| Crystal | Space group | System | Method | Remark | Result |
|---|---|---|---|---|---|
| Si | - | substitutional Mo dopant, neutral defect with 2 unpaired electrons | r²SCAN + T-matrix | not checked against measurements; leaves out scattering by the defect's spin or reorientation | lowest resonant phonon-scattering frequency (sharp or broad, from the scattering phase shifts) 2.6 THz |
| clean Ru(0001) surface | - | band of the Ru-C stretch of CH bonded to two C and Ru (mixed with the skeletal bend at CH bonded to two C and Ru; one mode per cell) at the reacting site before the step C5H5* + H* → CpH (earlier: CpH dissociates at a bond to H), cell area 1.0 nm² | GGA-PBEsol | - | mean length of the stretching bonds 2.124 Å |
| bare Ta(110) surface | - | ordered monolayer of the sulfonic acid C10H5F17O3S (R-SO3H → RSO3* + ½ H2, R = 1H,1H,2H,2H-perfluorodecyl), 2.61 × 10¹⁴ molecules/cm², 1 per cell | rev-vdW-DF2 | - | number of gauche bonds in the tails 0 per cell; mean number of bonds to the surface 3 per molecule; mean bond length from the molecule's O to the surface's Ta 2.24 Å |
| H loss from SiH$_{2}$N(CH$_{3}$)$_{2}$* to give SiHN(CH$_{3}$)$_{2}$* and H* on the Si-terminated (210) facet of HfSi (axis convention b < c < a) | - | - | r²SCAN+rVV10//rev-vdW-DF2 | not checked against measurements | reaction energy (each species adsorbed separately) 0.11 eV |
| a-In–Ga–Zn–O with cation ratio In:Ga:Zn = 3:1:1 | - | H atom (neighbours Zn at 1.63 Å (which has 3 O), In at 1.77 Å (4 O); nearest O at 2.36 and 2.53 Å) at an O vacancy holding one H (charge -1; as H on metal; the missing O was bonded to 2 In and 2 Zn; nearest metals Zn at 1.7 Å, In at 1.9 Å, Zn at 2.2 Å, In at 2.4 Å and Zn at 3.3 Å) | r²SCAN | such values missed their lab check, which had only other elements; a learned potential made the glass; it may ionize in a larger cell; metals trap two of the electrons, and in HSE06 such forms are almost never as stable as charge +1 | quadrupole coupling C_Q of ²H 0.094 MHz; field-gradient asymmetry η 0.20 |
| the gas-phase dissociative ionization e⁻ + ZnCpMe → ZnCp⁺ + CH3 + 2 e⁻ | - | - | CCSD(T)//ωB97X-D3(BJ) | not checked against measurements | thermochemical threshold energy at 0 K 10.60 eV |
| TiSi$_{2}$ | #63 | Sb interstitial defect | optB86b-vdW on r²SCAN geometries | not checked against measurements; it pushes an atom of Si off its site | solution energy (against bulk Sb) 6.05 eV |
| solution-phase oxidation of the Ge-Ge linkage of GeH(GeH$_{3}$)$_{2}$-GeH$_{3}$ (a molecular cluster representing germanium) by CH3C(O)OOH together with HF in water | - | 3 additional explicit water molecules, 1 M preassociated etchant, single-step oxidation | PBE0-D3(BJ)/SMD//B3LYP-D4 | this method missed its lab check | Gibbs energy of the reactant complex relative to the separated reactants (25 °C) 13.9 kJ/mol; Gibbs energy of the transition state relative to the separated reactants (2 Ge-O bonds form, Ge-Ge breaks, O-O breaks and H transfer, 25 °C) 126.9 kJ/mol; Gibbs energy of the product complex relative to the separated reactants (25 °C) -319.5 kJ/mol |
| amorphous SiO2 with 1.4 free OH per nm² | - | etch step (*O)2SiF2 + HF(g) + NH3(g) → (*O)SiF3 + *OH + NH3(g) (HF breaking the Si-O back bond, with NH3 as the proton's relay; once the site has reacted with 1 HF), at the Si that starts bonded to F at 1.58, F at 1.58, O at 1.59 and O at 1.61 Å, whose 1.59 Å bond breaks, 1.45 nm² cell | rev-vdW-DF2//r²SCAN+rVV10 | r2SCAN+rVV10 missed its lab check on barriers; a barrierless path may exist; one patch of a glass that a learned potential made; one site of one small amorphous model; other bonds change too; the saddle may be that of another motion; the surface is metastable, as it has a lower form | activation barrier (from an intermediate) 0.74 eV; transition-state energy (relative to the separated reactants) -0.84 eV |
| cleavage of Si$_{2}$H$_{6}$* into SiH$_{3}$SiH$_{2}$* + H* on a tetragonal MoSi$_{2}$(112) slab terminated by Si and pre-covered by 9.7 CO per nm² | - | surface cell area 1.24 nm² | harmonic transition-state theory on r²SCAN+rVV10//rev-vdW-DF2 | the same calculation in rev-vdW-DF2 missed its lab check on clean surfaces' barriers; the surface itself rearranges; the layer has a lower arrangement that the search missed; the layer rearranges into a higher form than its reference, and a lower one may exist; may include a further rebuilding of the surface; a lower path may have been missed | log10 of the forward rate constant in s⁻¹ (200 °C) -16.4; log10 of the forward rate constant in s⁻¹ (300 °C) -11.5; log10 of the forward rate constant in s⁻¹ (400 °C) -8.0 |
| a-In-Ga-O (cation ratio In:Ga = 3:1) | - | Ga atom (bonded to 5 O; 2.77 Å from the defect) at an O vacancy holding one H (charge -1; as H on metal; the missing O was bonded to 3 In and 1 Ga; nearest metals Ga at 1.7 Å, In at 1.9 Å, In at 2.4 Å, In at 2.5 Å and In at 3.6 Å) | r²SCAN | not checked against measurements; a learned potential made the glass; it may ionize in a larger cell; metals trap two of the electrons, and in HSE06 such forms are almost never as stable as charge +1; without the cell's charged background, about 0.2 eV higher per unit of positive charge; with the core hole its sign may differ | initial-state Ga 1s binding-energy shift (relative to its element's mean in the defect-free film) -0.09 eV; initial-state Ga 1s binding-energy shift (relative to the same atom without the defect) -0.07 eV |
| TiAl3 | I4/mmm | dissolved V, rich limits set by the pure elements or spontaneous vacancies, ignoring other compounds | PBEsol on r²SCAN geometries | the same calculation in r2SCAN missed its lab check; this route is in doubt | equilibrium activation energy of diffusion by Al vacancies, from its most stable site (Ti-rich) 2.95 eV; equilibrium activation energy of diffusion by Al vacancies, from its most stable site (Al-rich) 5.45 eV |
| surface-hydroxylated anatase TiO$_{2}$(001) (4.7 OH_t/nm²) | - | Si atom (in C7H18NSi, which has no bond to the surface; bonded to N and 3 C) of reacted trimethyl(pyrrolidino)silane (turned into C7H18NSi (with H from the slab, with no bond to the surface)), at a coverage of 0.78/nm² | HSE06 ΔSCF on r²SCAN+rVV10 geometries | not checked against measurements; the real surface's full reconstruction is left out; other products may be lower | core-level Si 2p3/2 binding-energy shift (relative to Si bonded to N and 3 C in gaseous SiMe3(NC4H8)) 1.65 eV |
| amorphous In-Ga oxide (In:Ga = 1:1) | - | In atom (bonded to 6 O at 2.00 to 2.60 Å), defect-free, quenched sample 8 | r²SCAN | such values missed their lab check, which had only other elements; a learned potential made the glass | quadrupole coupling C_Q of ¹¹⁵In -417 MHz; field-gradient asymmetry η 0.79 |
| amorphous In-Zn oxide (In:Zn = 1:5) | - | O atom (of a hydroxyl; neighbours Zn at 2.01 Å (which has 4 O), Zn at 2.09 Å (4 O), In at 2.24 Å (5 O); H at 0.988 Å; 0.99 Å from the defect) at two interstitial H from a split H2 (charge 0; as one H on metal and a hydroxyl; the metals nearest to either H are Zn at 1.6 Å, Zn at 2.4 Å, Zn at 2.5 Å, In at 2.6 Å and In at 2.7 Å) | r²SCAN | such values missed their lab check; a learned potential made the glass; includes a lasting rearrangement of the glass | quadrupole coupling C_Q of ¹⁷O -4.35 MHz; field-gradient asymmetry η 0.62 |
| diffusion of F toward the bulk at the Al-terminated θ-CuAl$_{2}$(001) surface | - | most weakly bound atom of a 9.6 atoms/nm² F adlayer (7 per cell), the rest remaining adsorbed, from its most stable subsurface site within 2.15 Å of the surface to its most stable site at a depth of 2.15–5 Å | rev-vdW-DF2 | not checked against measurements; the layer reconstructs the surface, and other reconstructions may be lower; a whole plane shifted sideways, so it may depend on the slab's size; metastable, as a structure with a displaced host atom lies lower; a lower minimum on the outer side makes the barrier from there higher; the saddle leads to a state with a displaced host atom | overall barrier (without zero-point energy) 0.57 eV; zero-point correction to the barrier -0.02 eV |